First-principles data

Ca4Ni2Zn3(010) slab in C2/m, terminated by Ca4Ni2Zn3 over Ca4Ni2Zn3
functional: DFT (r2SCAN)
E_surf: 1.0 J m⁻²

beta-CdP2 in P43212, (101) surface, ending in CdP over P
functional: DFT (r2SCAN)
E_surf: 0.7 J m⁻²

Ti5GeSb2(101) slab in I4/mcm, terminated by Ti over Sb
functional: DFT (r2SCAN)
E_surf: 1.5 J m⁻²

LaYNi2P2 in P-3m1, (0001) surface, ending in half a plane of La over NiP
functional: DFT (r2SCAN)
E_surf: 1.6 J m⁻²

AlSiSe3(10-12) slab in P-31m, terminated by half a plane of Se over half a plane of Se, AlSi, half a plane of Se and 2 Se
functional: r2SCAN+rVV10
E_surf: 0.3 J m⁻²

La2Ni4GaSb3(112) slab in P-4m2, terminated by NiSb over La2Ni2GaSb
functional: DFT (r2SCAN)
E_surf: 1.1 J m⁻²

MgCd2Te3 in Cc, (010) surface, ending in MgCdTe2 over Cd2Te2
functional: r2SCAN+rVV10
E_surf: 0.4 J m⁻²

HfNCl in R-3m, (0001) surface, ending in Cl over Hf
functional: r2SCAN+rVV10
E_surf: 0.1 J m⁻²

Ag2CdSiTe2Se2 in C2, (001) surface, ending in half a plane of Cd over Te
functional: r2SCAN+rVV10
E_surf: 0.5 J m⁻²

åkermanite-type Ba2CoGe2O7(100) slab, terminated by O over Ba
functional: r2SCAN+U
E_surf: 1.0 J m⁻²

Sr2CoOsO6(101) slab in I4/m, terminated by half a plane of Co over O
functional: DFT (r2SCAN)
E_surf: 1.1 J m⁻²

LiYCu2P2(0001) slab in P-3m1, terminated by half a plane of Li over Cu
functional: DFT (r2SCAN)
E_surf: 0.6 J m⁻²

BaMn3(P2O7)2(100) slab in P21/c, terminated by half a plane of MnO2 over O
functional: r2SCAN+U
E_surf: 0.9 J m⁻²

Ta2VF12(001) slab in P-1, terminated by F over F, F and Ta
functional: r2SCAN+U+rVV10
E_surf: 0.1 J m⁻²

indium beta-alumina (InAl11O17), (10-10) face, terminated by In (out of InAl6O3) over half a plane of O, Al6O3 (out of InAl6O3) and 2 O
functional: DFT (r2SCAN)
E_surf: 1.6 J m⁻²

wolframite-type MgWO4(110) slab in P2/c, terminated by O over O
functional: DFT (r2SCAN)
E_surf: 1.0 J m⁻²

K2Mo2O7(010) slab in P-1, terminated by 2 O over K
functional: DFT (r2SCAN)
E_surf: 0.4 J m⁻²

Sr2SnS5 in P21212, (041) surface, ending in 2 S (out of SnS5) over Sr4S3, 2 S, SnS3 (out of SnS5) and Sn
functional: DFT (r2SCAN)
E_surf: 0.5 J m⁻²

ScCo3B2(0001) slab in P6/mmm, terminated by half a plane of ScB2 over 3 Co
functional: DFT (r2SCAN)
E_surf: 3.2 J m⁻²

La2NiO3F2(131) slab in Cccm, terminated by OF over F
functional: r2SCAN+U
E_surf: 0.8 J m⁻²

Ti3CO2(111) slab in Fddd, terminated by TiO over O
functional: DFT (r2SCAN)
E_surf: 1.8 J m⁻²

Cu3Au-type MnZn3(110) slab, terminated by half a plane of Zn over MnZn
functional: DFT (r2SCAN)
E_surf: 1.3 J m⁻²

AgMnInTe3(010) slab in Cm, terminated by AgMnInTe3 over AgMnInTe3
functional: r2SCAN+rVV10
E_surf: 0.4 J m⁻²

MgVO3(101) slab in Cmcm, terminated by MgVO3 over MgVO3
functional: r2SCAN+U
E_surf: 0.9 J m⁻²